Relaxed structures from a DFT study of Ar on Ta's site at the 1/2⟨111⟩ 71° mixed dislocation in Ta (Im-3m)

They can include metastable forms and reference structures, such as a clean host or a free molecule. Learned potentials proposed many of the starting structures, and made any amorphous part.

The defect in the dipole's cell (ArTa413), relaxed in PBEsol with the first 216 atoms held:
414
Lattice="30.8487 0 -0.4737 1.2608 27.9065 0.4453 0 0 8.5265" pbc="T T T"
Ta 18.21 3.347 -0.18
Ta 22.396 5.496 -0.124
Ta 30.56 5.538 -0.113
Ta 26.447 7.771 -0.126
Ta 18.468 7.927 -0.065
Ta 14.782 10.532 0.032
Ta 14.874 15.332 0.028
Ta 7.152 10.682 0.148
Ta 10.999 13.112 0.087
Ta 7.092 15.407 0.147
Ta 3.541 8.005 0.234
Ta 10.897 8.396 0.165
Ta 3.28 12.8 0.208
Ta 4.018 3.467 0.433
Ta 8.194 5.916 0.442
Ta 8.321 1.388 0.553
Ta 16.731 1.161 0.71
Ta 12.544 3.618 0.685
Ta 20.988 3.244 0.791
Ta 25.112 5.465 0.83
Ta 16.938 5.655 0.817
Ta 29.119 7.811 0.797
Ta 29.246 3.231 0.864
Ta 21.11 7.844 0.857
Ta 17.312 10.373 0.935
Ta 13.34 8.198 1.018
Ta 13.573 13.009 0.996
Ta 13.613 17.757 0.997
Ta 9.647 20.142 1.04
Ta 13.698 22.417 1.038
Ta 9.606 24.735 1.019
Ta 5.402 26.893 0.951
Ta 6.077 8.172 1.098
Ta 9.707 10.812 1.052
Ta 5.829 12.969 1.112
Ta 9.69 15.467 1.05
Ta 5.74 17.719 1.105
Ta 13.751 26.983 1.077
Ta 2.086 10.318 1.183
Ta 2.459 5.63 1.303
Ta 2.677 1.157 1.415
Ta 6.875 3.611 1.431
Ta 11.108 1.388 1.567
Ta 15.388 3.482 1.689
Ta 11.217 5.923 1.664
Ta 27.831 5.48 1.782
Ta 19.676 5.563 1.765
Ta 23.771 7.785 1.788
Ta 15.867 8.04 1.885
Ta 8.526 8.387 1.937
Ta 16.119 12.861 1.906
Ta 8.203 26.988 1.936
Ta 12.26 10.707 1.957
Ta 8.401 13.1 2.016
Ta 12.291 15.434 1.957
Ta 8.356 17.796 2.011
Ta 12.322 20.127 1.968
Ta 8.263 22.433 1.974
Ta 12.353 24.729 1.994
Ta 4.626 10.489 2.079
Ta 0.925 7.888 2.187
Ta 1.184 3.33 2.306
Ta 5.258 5.752 2.266
Ta 5.515 1.293 2.397
Ta 9.711 3.66 2.478
Ta 13.907 1.295 2.568
Ta 18.21 3.347 2.662
Ta 22.396 5.496 2.718
Ta 30.56 5.538 2.73
Ta 14.147 5.773 2.69
Ta 26.447 7.771 2.716
Ta 18.468 7.927 2.778
Ta 14.782 10.532 2.874
Ta 10.998 13.112 2.929
Ta 14.874 15.332 2.871
Ta 10.988 17.809 2.925
Ta 10.982 22.448 2.926
Ta 6.848 24.683 2.892
Ta 10.978 27.022 2.926
Ta 10.897 8.396 3.007
Ta 7.152 10.682 2.99
Ta 7.092 15.407 2.989
Ta 6.974 20.103 2.959
Ta 3.541 8.005 3.076
Ta 3.28 12.8 3.051
Ta 4.018 3.467 3.275
Ta 8.194 5.916 3.284
Ta 8.321 1.388 3.396
Ta 12.544 3.618 3.527
Ta 16.731 1.161 3.552
Ta 20.988 3.244 3.633
Ta 29.119 7.81 3.639
Ta 29.246 3.231 3.706
Ta 25.112 5.465 3.672
Ta 16.938 5.655 3.659
Ta 21.11 7.844 3.699
Ta 17.312 10.373 3.777
Ta 13.573 13.009 3.838
Ta 13.613 17.757 3.839
Ta 5.402 26.893 3.793
Ta 6.078 8.172 3.94
Ta 13.341 8.199 3.86
Ta 9.707 10.812 3.894
Ta 9.69 15.466 3.893
Ta 5.74 17.719 3.947
Ta 9.647 20.142 3.882
Ta 13.698 22.417 3.88
Ta 9.606 24.735 3.861
Ta 13.751 26.983 3.919
Ta 2.086 10.318 4.026
Ta 5.829 12.969 3.954
Ta 2.459 5.63 4.145
Ta 2.677 1.157 4.257
Ta 6.875 3.611 4.273
Ta 11.108 1.388 4.409
Ta 15.388 3.482 4.531
Ta 11.216 5.923 4.506
Ta 27.831 5.48 4.624
Ta 19.676 5.563 4.607
Ta 23.771 7.785 4.63
Ta 15.867 8.04 4.727
Ta 16.119 12.861 4.748
Ta 8.527 8.387 4.779
Ta 12.26 10.707 4.799
Ta 12.291 15.434 4.799
Ta 12.322 20.127 4.81
Ta 8.263 22.433 4.816
Ta 12.353 24.729 4.836
Ta 8.203 26.988 4.778
Ta 4.626 10.489 4.921
Ta 8.401 13.1 4.858
Ta 8.356 17.796 4.853
Ta 0.925 7.888 5.029
Ta 1.184 3.33 5.148
Ta 5.258 5.752 5.108
Ta 5.515 1.293 5.239
Ta 9.711 3.66 5.32
Ta 13.907 1.295 5.41
Ta 18.21 3.347 5.504
Ta 14.147 5.773 5.532
Ta 22.396 5.496 5.561
Ta 30.56 5.538 5.572
Ta 26.447 7.771 5.558
Ta 18.468 7.927 5.62
Ta 14.782 10.532 5.716
Ta 14.874 15.332 5.713
Ta 6.848 24.683 5.734
Ta 10.897 8.396 5.849
Ta 7.152 10.682 5.833
Ta 10.999 13.113 5.771
Ta 7.092 15.407 5.831
Ta 10.988 17.809 5.767
Ta 6.974 20.103 5.801
Ta 10.982 22.448 5.768
Ta 10.978 27.022 5.768
Ta 3.541 8.005 5.918
Ta 3.28 12.8 5.893
Ta 4.018 3.467 6.117
Ta 8.194 5.916 6.127
Ta 8.321 1.388 6.238
Ta 16.731 1.161 6.394
Ta 12.544 3.618 6.369
Ta 20.988 3.244 6.476
Ta 29.246 3.231 6.548
Ta 25.112 5.465 6.514
Ta 16.938 5.655 6.501
Ta 21.11 7.843 6.541
Ta 29.119 7.811 6.482
Ta 17.312 10.373 6.619
Ta 5.402 26.893 6.635
Ta 13.341 8.198 6.702
Ta 9.707 10.812 6.736
Ta 13.573 13.009 6.68
Ta 9.69 15.467 6.735
Ta 13.613 17.757 6.681
Ta 9.647 20.142 6.724
Ta 13.698 22.417 6.722
Ta 9.606 24.735 6.703
Ta 6.077 8.172 6.782
Ta 5.829 12.969 6.796
Ta 5.74 17.719 6.789
Ta 13.751 26.983 6.761
Ta 2.086 10.318 6.868
Ta 2.459 5.63 6.987
Ta 2.677 1.157 7.099
Ta 6.875 3.611 7.115
Ta 11.108 1.388 7.251
Ta 11.217 5.923 7.347
Ta 15.388 3.482 7.373
Ta 19.676 5.563 7.45
Ta 27.831 5.48 7.467
Ta 23.771 7.785 7.473
Ta 15.867 8.04 7.57
Ta 8.527 8.387 7.621
Ta 12.26 10.707 7.641
Ta 16.119 12.861 7.591
Ta 12.291 15.434 7.642
Ta 8.203 26.988 7.62
Ta 8.401 13.1 7.7
Ta 8.356 17.796 7.695
Ta 12.322 20.127 7.653
Ta 8.263 22.433 7.659
Ta 12.353 24.729 7.678
Ta 4.626 10.49 7.763
Ta 0.925 7.888 7.871
Ta 1.184 3.33 7.99
Ta 5.258 5.752 7.95
Ta 5.515 1.293 8.081
Ta 9.712 3.66 8.162
Ta 13.907 1.295 8.252
Ta 14.147 5.772 8.374
Ta 10.988 17.809 8.61
Ta 6.974 20.103 8.643
Ta 10.982 22.448 8.611
Ta 6.848 24.683 8.577
Ta 10.978 27.022 8.611
Ta 22.346 0.93 -0.166
Ta 30.354 10.192 -0.193
Ta 30.261 14.947 -0.199
Ta 26.489 3.177 -0.106
Ta 22.478 10.156 -0.081
Ta 26.4 12.438 -0.135
Ta 22.522 14.904 -0.063
Ta 30.689 1.019 -0.038
Ta 18.661 12.718 -0.022
Ta 22.841 19.667 -0.018
Ta 19.147 22.251 0.112
Ta 23.519 24.315 0.235
Ta 19.35 26.755 0.204
Ta 27.767 26.517 0.357
Ar 25.36 20.094 0.458
Ta 28.078 22.024 0.465
Ta 25.118 0.89 0.825
Ta 25.103 10.099 0.832
Ta 29.004 12.501 0.767
Ta 25.095 14.79 0.831
Ta 28.904 17.236 0.763
Ta 21.216 12.585 0.889
Ta 17.436 15.203 0.945
Ta 21.347 17.395 0.906
Ta 1.241 24.453 0.945
Ta 17.626 19.982 0.995
Ta 5.537 22.374 1.024
Ta 1.717 19.905 1.137
Ta 21.944 22.109 1.067
Ta 17.874 24.567 1.098
Ta 1.962 15.113 1.175
Ta 22.181 26.623 1.182
Ta 26.387 24.223 1.264
Ta 30.579 26.62 1.355
Ta 30.878 22.16 1.487
Ta 19.549 1.029 1.693
Ta 27.735 10.114 1.745
Ta 27.695 14.794 1.728
Ta 31.453 17.426 1.666
Ta 27.89 0.923 1.817
Ta 23.741 3.183 1.763
Ta 19.879 10.251 1.845
Ta 23.8 12.477 1.801
Ta 23.876 17.257 1.799
Ta 27.472 19.497 1.792
Ta 19.979 15.058 1.86
Ta 16.217 17.66 1.919
Ta 20.232 19.866 1.886
Ta 4.063 24.585 1.922
Ta 4.324 20.022 2.041
Ta 16.416 22.346 1.998
Ta 0.729 12.638 2.147
Ta 4.514 15.277 2.081
Ta 20.689 24.43 2.065
Ta 16.537 26.886 2.065
Ta 24.822 22.043 2.153
Ta 24.993 26.523 2.177
Ta 29.22 24.298 2.313
Ta 30.259 14.948 2.642
Ta 29.971 19.745 2.631
Ta 22.345 0.927 2.676
Ta 26.489 3.176 2.737
Ta 30.353 10.195 2.65
Ta 26.403 12.438 2.708
Ta 26.409 17.049 2.73
Ta 30.688 1.019 2.804
Ta 22.477 10.156 2.761
Ta 18.66 12.714 2.82
Ta 22.527 14.914 2.763
Ta 18.788 17.542 2.838
Ta 22.718 19.732 2.815
Ta 2.57 26.759 2.813
Ta 14.988 20.065 2.905
Ta 2.792 22.279 2.921
Ta 3.151 17.596 3.04
Ta 19.142 22.253 2.953
Ta 15.104 24.667 2.967
Ta 19.355 26.751 3.043
Ta 23.527 24.299 3.077
Ta 27.767 26.519 3.196
Ta 27.88 21.977 3.272
Ta 25.177 19.468 3.542
Ta 29.004 12.503 3.609
Ta 28.942 17.246 3.6
Ta 25.118 0.887 3.668
Ta 25.103 10.102 3.674
Ta 21.218 12.588 3.732
Ta 25.081 14.784 3.676
Ta 21.317 17.373 3.746
Ta 17.435 15.202 3.788
Ta 17.629 19.982 3.839
Ta 1.229 24.448 3.788
Ta 21.911 22.158 3.92
Ta 5.534 22.374 3.867
Ta 17.873 24.567 3.939
Ta 1.96 15.114 4.015
Ta 1.681 19.908 3.974
Ta 22.184 26.616 4.026
Ta 26.361 24.232 4.098
Ta 30.567 26.609 4.196
Ta 30.837 22.162 4.321
Ta 19.549 1.031 4.533
Ta 31.464 17.42 4.511
Ta 23.742 3.183 4.604
Ta 27.737 10.112 4.587
Ta 23.798 12.473 4.644
Ta 27.688 14.804 4.583
Ta 23.837 17.21 4.638
Ta 27.546 19.516 4.62
Ta 27.89 0.92 4.661
Ta 19.879 10.252 4.686
Ta 19.975 15.055 4.702
Ta 16.213 17.661 4.762
Ta 20.237 19.869 4.754
Ta 16.412 22.346 4.84
Ta 4.063 24.584 4.764
Ta 4.514 15.278 4.923
Ta 4.313 20.024 4.879
Ta 24.816 21.978 4.905
Ta 20.674 24.443 4.913
Ta 16.536 26.888 4.907
Ta 0.73 12.636 4.987
Ta 24.988 26.526 5.021
Ta 29.206 24.284 5.151
Ta 22.342 0.934 5.518
Ta 30.353 10.195 5.493
Ta 30.263 14.947 5.483
Ta 30.007 19.744 5.484
Ta 30.69 1.019 5.646
Ta 26.489 3.177 5.578
Ta 22.478 10.153 5.604
Ta 26.402 12.435 5.551
Ta 22.517 14.901 5.607
Ta 26.374 17.095 5.556
Ta 18.658 12.716 5.663
Ta 18.787 17.538 5.68
Ta 22.784 19.717 5.652
Ta 14.988 20.065 5.749
Ta 2.565 26.754 5.654
Ta 2.789 22.281 5.763
Ta 19.146 22.255 5.797
Ta 15.104 24.668 5.809
Ta 3.158 17.596 5.882
Ta 23.514 24.314 5.91
Ta 19.349 26.759 5.886
Ta 27.769 26.515 6.035
Ta 27.874 21.988 6.145
Ta 29.001 12.508 6.45
Ta 28.936 17.223 6.445
Ta 25.24 19.501 6.388
Ta 25.117 0.888 6.511
Ta 25.104 10.1 6.518
Ta 25.101 14.787 6.518
Ta 21.215 12.579 6.573
Ta 17.434 15.203 6.632
Ta 21.317 17.391 6.596
Ta 1.231 24.442 6.63
Ta 17.641 19.981 6.679
Ta 5.535 22.374 6.708
Ta 1.705 19.904 6.818
Ta 21.894 22.139 6.757
Ta 17.876 24.566 6.784
Ta 1.96 15.115 6.86
Ta 26.358 24.249 6.939
Ta 22.174 26.63 6.867
Ta 30.58 26.62 7.037
Ta 30.855 22.156 7.162
Ta 19.55 1.029 7.377
Ta 23.742 3.184 7.446
Ta 27.738 10.115 7.429
Ta 27.689 14.801 7.427
Ta 31.466 17.421 7.353
Ta 27.646 19.473 7.448
Ta 27.89 0.92 7.503
Ta 19.878 10.252 7.529
Ta 23.797 12.475 7.486
Ta 19.98 15.055 7.543
Ta 23.833 17.173 7.455
Ta 16.218 17.662 7.605
Ta 20.258 19.863 7.6
Ta 4.067 24.585 7.606
Ta 4.319 20.023 7.721
Ta 24.701 22.12 7.657
Ta 16.414 22.342 7.682
Ta 16.537 26.887 7.749
Ta 0.728 12.635 7.831
Ta 4.515 15.277 7.764
Ta 20.681 24.441 7.755
Ta 24.987 26.528 7.866
Ta 29.234 24.303 7.989
Ta 30.03 19.734 8.346
Ta 26.35 17.078 8.398
Ta 18.797 17.544 8.524
Ta 2.572 26.759 8.496
Ta 14.982 20.064 8.587
Ta 2.797 22.285 8.601
Ta 3.156 17.591 8.726
Ta 15.104 24.667 8.65

The defect in the dipole's cell (ArTa413), relaxed in PBEsol with the first 225 atoms held:
414
Lattice="30.8487 0 -0.4737 1.2608 27.9065 0.4453 0 0 8.5265" pbc="T T T"
Ta 14.874 15.332 0.028
Ta 7.152 10.682 0.148
Ta 10.999 13.112 0.087
Ta 7.092 15.407 0.147
Ta 19.155 22.257 0.098
Ta 10.897 8.396 0.165
Ta 23.549 24.294 0.231
Ta 4.018 3.467 0.433
Ta 8.194 5.916 0.442
Ta 27.9 21.998 0.473
Ta 8.321 1.388 0.553
Ta 12.544 3.618 0.685
Ta 25.194 19.517 0.75
Ta 13.573 13.009 0.996
Ta 13.613 17.757 0.997
Ta 17.624 19.985 0.979
Ta 9.647 20.142 1.04
Ta 5.534 22.376 1.026
Ta 13.698 22.417 1.038
Ta 1.227 24.447 0.955
Ta 9.606 24.735 1.019
Ta 5.402 26.893 0.951
Ta 6.077 8.172 1.098
Ta 9.707 10.812 1.052
Ta 5.829 12.969 1.112
Ta 9.69 15.467 1.05
Ta 5.74 17.719 1.105
Ta 21.946 22.139 1.067
Ta 17.883 24.565 1.094
Ta 13.751 26.983 1.077
Ta 1.703 19.909 1.154
Ta 26.382 24.253 1.28
Ta 2.677 1.157 1.415
Ta 6.875 3.611 1.431
Ta 30.835 22.162 1.491
Ta 11.108 1.388 1.567
Ta 11.217 5.923 1.664
Ta 31.465 17.425 1.678
Ta 27.564 19.526 1.82
Ta 8.526 8.387 1.937
Ta 16.213 17.662 1.913
Ta 20.225 19.872 1.871
Ta 4.061 24.584 1.924
Ta 8.203 26.988 1.936
Ta 12.26 10.707 1.957
Ta 8.401 13.1 2.016
Ta 12.291 15.434 1.957
Ta 8.356 17.796 2.011
Ta 4.319 20.026 2.043
Ta 12.322 20.127 1.968
Ta 16.417 22.349 1.992
Ta 8.263 22.433 1.974
Ta 12.353 24.729 1.994
Ta 4.626 10.489 2.079
Ta 4.515 15.278 2.082
Ta 24.877 21.99 2.094
Ta 20.705 24.43 2.068
Ta 16.543 26.885 2.065
Ta 5.258 5.752 2.266
Ta 29.218 24.302 2.327
Ta 5.515 1.293 2.397
Ta 9.711 3.66 2.478
Ta 13.907 1.295 2.568
Ta 22.75 19.713 2.738
Ta 30.013 19.743 2.659
Ta 2.568 26.757 2.815
Ta 10.998 13.112 2.929
Ta 14.874 15.332 2.871
Ta 10.988 17.809 2.925
Ta 14.983 20.069 2.899
Ta 2.786 22.284 2.927
Ta 19.155 22.257 2.94
Ta 10.982 22.448 2.926
Ta 6.848 24.683 2.892
Ta 10.978 27.022 2.926
Ta 10.897 8.396 3.007
Ta 7.152 10.682 2.99
Ta 7.092 15.407 2.989
Ta 3.157 17.596 3.046
Ta 6.974 20.103 2.959
Ta 15.106 24.668 2.965
Ta 23.549 24.294 3.073
Ta 4.018 3.467 3.275
Ta 8.194 5.916 3.284
Ta 27.9 21.998 3.315
Ta 8.321 1.388 3.396
Ta 12.544 3.618 3.527
Ta 25.193 19.517 3.592
Ta 13.573 13.009 3.838
Ta 13.613 17.757 3.839
Ta 17.624 19.985 3.821
Ta 1.227 24.447 3.798
Ta 5.402 26.893 3.793
Ta 6.078 8.172 3.94
Ta 9.707 10.812 3.894
Ta 9.69 15.466 3.893
Ta 5.74 17.719 3.947
Ta 9.647 20.142 3.882
Ta 21.946 22.139 3.909
Ta 5.534 22.376 3.869
Ta 13.698 22.417 3.88
Ta 17.883 24.565 3.937
Ta 9.606 24.735 3.861
Ta 13.751 26.983 3.919
Ta 5.829 12.969 3.954
Ta 1.703 19.909 3.996
Ta 26.382 24.253 4.122
Ta 2.677 1.157 4.257
Ta 6.875 3.611 4.273
Ta 30.835 22.162 4.333
Ta 11.108 1.388 4.409
Ta 11.216 5.923 4.506
Ta 31.465 17.425 4.52
Ta 27.564 19.526 4.662
Ta 20.225 19.872 4.714
Ta 8.527 8.387 4.779
Ta 12.26 10.707 4.799
Ta 12.291 15.434 4.799
Ta 16.213 17.662 4.755
Ta 12.322 20.127 4.81
Ta 16.417 22.349 4.834
Ta 8.263 22.433 4.816
Ta 4.061 24.584 4.767
Ta 12.353 24.729 4.836
Ta 8.203 26.988 4.778
Ta 4.626 10.489 4.921
Ta 8.401 13.1 4.858
Ta 4.515 15.278 4.924
Ta 8.356 17.796 4.853
Ta 4.319 20.026 4.885
Ta 24.877 21.99 4.937
Ta 20.705 24.43 4.911
Ta 16.543 26.885 4.907
Ta 5.258 5.752 5.108
Ta 5.515 1.293 5.239
Ta 29.218 24.302 5.169
Ta 9.711 3.66 5.32
Ta 13.907 1.295 5.41
Ta 30.013 19.743 5.501
Ta 22.75 19.713 5.581
Ta 14.874 15.332 5.713
Ta 14.984 20.069 5.741
Ta 6.848 24.683 5.734
Ta 2.568 26.757 5.657
Ta 10.897 8.396 5.849
Ta 7.152 10.682 5.833
Ta 10.999 13.113 5.771
Ta 7.092 15.407 5.831
Ta 10.988 17.809 5.767
Ta 6.974 20.103 5.801
Ta 2.786 22.284 5.769
Ta 19.155 22.257 5.782
Ta 10.982 22.448 5.768
Ta 15.106 24.668 5.807
Ta 10.978 27.022 5.768
Ta 3.157 17.596 5.889
Ta 23.549 24.295 5.915
Ta 4.018 3.467 6.117
Ta 8.194 5.916 6.127
Ta 8.321 1.388 6.238
Ta 27.899 21.998 6.158
Ta 12.544 3.618 6.369
Ta 25.194 19.517 6.434
Ta 1.227 24.447 6.64
Ta 5.402 26.893 6.635
Ta 9.707 10.812 6.736
Ta 13.573 13.009 6.68
Ta 9.69 15.467 6.735
Ta 13.613 17.757 6.681
Ta 17.624 19.985 6.663
Ta 9.647 20.142 6.724
Ta 5.534 22.376 6.711
Ta 13.698 22.417 6.722
Ta 9.606 24.735 6.703
Ta 6.077 8.172 6.782
Ta 5.829 12.969 6.796
Ta 5.74 17.719 6.789
Ta 1.703 19.909 6.838
Ta 21.946 22.139 6.751
Ta 17.883 24.565 6.779
Ta 13.751 26.983 6.761
Ta 26.382 24.253 6.964
Ta 2.677 1.157 7.099
Ta 6.875 3.611 7.115
Ta 30.835 22.162 7.175
Ta 11.108 1.388 7.251
Ta 11.217 5.923 7.347
Ta 31.465 17.425 7.362
Ta 27.564 19.526 7.504
Ta 8.527 8.387 7.621
Ta 12.26 10.707 7.641
Ta 12.291 15.434 7.642
Ta 16.213 17.662 7.598
Ta 20.225 19.872 7.555
Ta 4.061 24.584 7.609
Ta 8.203 26.988 7.62
Ta 8.401 13.1 7.7
Ta 8.356 17.796 7.695
Ta 4.319 20.026 7.727
Ta 12.322 20.127 7.653
Ta 16.417 22.349 7.676
Ta 8.263 22.433 7.659
Ta 12.353 24.729 7.678
Ta 16.543 26.885 7.75
Ta 4.626 10.49 7.763
Ta 4.515 15.278 7.767
Ta 24.877 21.99 7.778
Ta 20.705 24.43 7.752
Ta 5.258 5.752 7.95
Ta 29.218 24.303 8.01
Ta 5.515 1.293 8.081
Ta 9.712 3.66 8.162
Ta 13.907 1.295 8.252
Ta 30.014 19.743 8.343
Ta 22.751 19.713 8.422
Ta 2.568 26.757 8.5
Ta 10.988 17.809 8.61
Ta 6.974 20.103 8.643
Ta 14.983 20.069 8.584
Ta 2.786 22.284 8.612
Ta 10.982 22.448 8.611
Ta 6.848 24.683 8.577
Ta 15.106 24.668 8.65
Ta 10.978 27.022 8.611
Ta 3.157 17.596 8.731
Ta 22.342 0.924 -0.165
Ta 18.206 3.347 -0.182
Ta 22.4 5.508 -0.158
Ta 30.355 10.197 -0.19
Ta 30.266 14.944 -0.197
Ta 26.484 3.173 -0.1
Ta 30.559 5.536 -0.112
Ta 26.439 7.776 -0.135
Ta 18.46 7.928 -0.059
Ta 22.481 10.149 -0.11
Ta 26.398 12.454 -0.131
Ta 22.516 14.907 -0.084
Ta 30.694 1.019 -0.035
Ta 14.776 10.532 0.032
Ta 18.656 12.714 -0.029
Ta 3.542 8.004 0.233
Ta 3.282 12.801 0.208
Ta 19.362 26.751 0.202
Ta 27.774 26.521 0.361
Ta 16.727 1.159 0.709
Ta 25.111 0.886 0.831
Ta 20.98 3.238 0.785
Ta 25.1 5.467 0.846
Ta 16.939 5.654 0.818
Ta 29.124 7.812 0.801
Ta 29.001 12.502 0.771
Ta 25.091 14.808 0.829
Ta 28.941 17.23 0.766
Ta 29.246 3.233 0.866
Ta 21.112 7.846 0.872
Ta 25.091 10.105 0.851
Ta 17.307 10.375 0.934
Ta 21.21 12.584 0.883
Ta 17.428 15.201 0.94
Ta 21.308 17.382 0.882
Ta 13.341 8.198 1.019
Ta 2.091 10.319 1.182
Ta 1.964 15.114 1.18
Ta 22.183 26.612 1.189
Ta 2.462 5.628 1.303
Ta 30.58 26.62 1.36
Ta 19.547 1.024 1.685
Ta 15.389 3.482 1.688
Ta 23.726 7.789 1.701
Ta 27.743 10.128 1.745
Ta 27.691 14.812 1.74
Ta 27.891 0.923 1.819
Ta 23.744 3.167 1.759
Ta 27.837 5.47 1.784
Ta 19.663 5.569 1.762
Ta 19.863 10.249 1.843
Ta 23.805 12.494 1.799
Ta 19.969 15.054 1.847
Ta 23.831 17.208 1.798
Ta 15.87 8.039 1.886
Ta 16.117 12.861 1.906
Ta 0.728 12.634 2.148
Ta 0.929 7.887 2.184
Ta 24.984 26.52 2.19
Ta 1.184 3.33 2.306
Ta 30.264 14.945 2.646
Ta 22.338 0.922 2.674
Ta 26.497 3.15 2.733
Ta 18.209 3.346 2.66
Ta 22.35 5.437 2.674
Ta 30.562 5.538 2.731
Ta 14.147 5.773 2.69
Ta 26.523 7.777 2.664
Ta 22.436 10.213 2.72
Ta 30.357 10.194 2.653
Ta 26.409 12.473 2.702
Ta 26.387 17.104 2.705
Ta 30.695 1.019 2.806
Ta 18.472 7.929 2.783
Ta 18.656 12.713 2.814
Ta 22.515 14.909 2.756
Ta 18.779 17.54 2.821
Ta 14.781 10.53 2.874
Ta 19.362 26.752 3.047
Ta 3.539 8.005 3.077
Ta 3.281 12.8 3.05
Ta 27.774 26.522 3.204
Ta 16.729 1.161 3.552
Ta 20.98 3.234 3.643
Ta 29.127 7.811 3.644
Ta 29.004 12.502 3.618
Ta 28.942 17.233 3.608
Ta 25.11 0.881 3.676
Ta 29.247 3.231 3.712
Ta 25.125 5.369 3.663
Ta 16.941 5.653 3.662
Ta 21.116 7.836 3.715
Ta 25.101 10.194 3.672
Ta 21.209 12.591 3.734
Ta 25.091 14.808 3.673
Ta 21.309 17.38 3.725
Ta 17.311 10.373 3.781
Ta 17.431 15.199 3.782
Ta 13.338 8.197 3.858
Ta 2.088 10.32 4.025
Ta 1.964 15.115 4.021
Ta 22.187 26.616 4.031
Ta 2.459 5.629 4.146
Ta 30.581 26.619 4.201
Ar 24.263 7.752 4.252
Ta 19.548 1.024 4.53
Ta 15.387 3.48 4.53
Ta 23.734 3.188 4.607
Ta 27.824 5.479 4.633
Ta 19.69 5.573 4.602
Ta 27.72 10.116 4.592
Ta 23.797 12.483 4.641
Ta 27.693 14.817 4.587
Ta 23.832 17.209 4.641
Ta 27.892 0.92 4.669
Ta 15.863 8.039 4.731
Ta 19.895 10.242 4.684
Ta 16.116 12.862 4.748
Ta 19.972 15.05 4.689
Ta 0.924 7.888 5.024
Ta 0.732 12.638 4.989
Ta 24.987 26.519 5.031
Ta 1.187 3.329 5.148
Ta 22.345 0.923 5.516
Ta 18.21 3.35 5.5
Ta 14.149 5.771 5.532
Ta 30.352 10.2 5.49
Ta 26.406 12.463 5.541
Ta 30.265 14.944 5.487
Ta 26.385 17.105 5.547
Ta 30.695 1.02 5.649
Ta 26.492 3.166 5.573
Ta 22.38 5.51 5.564
Ta 30.557 5.532 5.57
Ta 26.503 7.771 5.634
Ta 18.462 7.931 5.607
Ta 22.477 10.149 5.605
Ta 22.52 14.906 5.599
Ta 14.78 10.533 5.717
Ta 18.656 12.71 5.654
Ta 18.779 17.54 5.662
Ta 3.541 8.004 5.918
Ta 3.281 12.8 5.893
Ta 19.359 26.749 5.89
Ta 27.773 26.521 6.046
Ta 16.731 1.161 6.394
Ta 28.941 17.23 6.45
Ta 25.117 0.885 6.516
Ta 20.986 3.245 6.47
Ta 16.937 5.656 6.502
Ta 29.141 7.812 6.493
Ta 29.001 12.51 6.457
Ta 25.096 14.808 6.514
Ta 29.246 3.225 6.553
Ta 25.128 5.407 6.569
Ta 21.048 7.851 6.574
Ta 25.124 10.166 6.568
Ta 17.309 10.37 6.619
Ta 21.212 12.583 6.567
Ta 17.432 15.201 6.624
Ta 21.308 17.381 6.567
Ta 13.342 8.198 6.701
Ta 2.088 10.318 6.867
Ta 1.963 15.115 6.864
Ta 22.183 26.617 6.874
Ta 2.46 5.629 6.988
Ta 30.578 26.622 7.044
Ta 19.552 1.032 7.375
Ta 23.724 3.17 7.446
Ta 15.388 3.482 7.372
Ta 19.672 5.552 7.443
Ta 23.752 7.791 7.423
Ta 27.746 10.118 7.434
Ta 27.692 14.818 7.427
Ta 27.892 0.921 7.508
Ta 27.841 5.482 7.472
Ta 19.872 10.263 7.527
Ta 23.786 12.495 7.483
Ta 19.972 15.047 7.533
Ta 23.831 17.205 7.483
Ta 15.862 8.039 7.572
Ta 16.118 12.859 7.59
Ta 0.729 12.636 7.832
Ta 0.926 7.887 7.873
Ta 24.985 26.523 7.874
Ta 1.184 3.329 7.991
Ta 14.144 5.771 8.375
Ta 26.387 17.106 8.389
Ta 18.779 17.538 8.504
